DFT results

| Compound | Case | Functional | Remark | Result |
|---|---|---|---|---|
| gaseous InMeI2⁺ | doublet, cation of: diiodo(methyl)indium | ωB97X-D3(BJ) | - | zero-point energy 1.018 eV; highest harmonic wavenumber 3208 cm-1 |
| gaseous TiCl4(PH3)⁺ | doublet, in loosely held pieces, cation of: tetrachloro(phosphine)titanium | ωB97X-D3(BJ) | DFT may falsely share the charge between the ion's pieces | zero-point energy 0.884 eV |
| gaseous NbH⁻ | quartet, anion of: niobium monohydride | ωB97X-D3(BJ) | a ground state's spin is unsure | zero-point energy 0.090 eV; harmonic wavenumber 1457 cm-1 |
| gaseous PHBr2⁻ | doublet, anion of: dibromophosphine | ωB97X-D3(BJ) | - | zero-point energy 0.247 eV |
| gaseous C2Cl4 | name: tetrachloroethylene | ωB97X-D3(BJ) | - | zero-point energy 0.438 eV; lowest harmonic wavenumber 103 cm-1; highest harmonic wavenumber 1694 cm-1 |
| gaseous MoCp2(OMe)2⁻ | quartet, rearranged, anion of: bis(cyclopentadienyl)dimethoxomolybdenum | ωB97X-D3(BJ) | a ground state's spin is unsure | zero-point energy 6.777 eV |
| gaseous LaH2(NH2)⁺ | doublet, rearranged, cation of: amidodihydridolanthanum | ωB97X-D3(BJ) | - | zero-point energy 1.136 eV; highest harmonic wavenumber 3571 cm-1 |
| gaseous MoCl3 | name: molybdenum trichloride | ωB97X-D3(BJ) | - | zero-point energy 0.097 eV |